Calculated properties

Within HSE06@PBE, 1T-HfS2 in P-3m1 (+2% uniaxial strain along [1-100]) is found to have a calculated lowest direct band-gap energy E$_{dir}$ of 2.766 eV.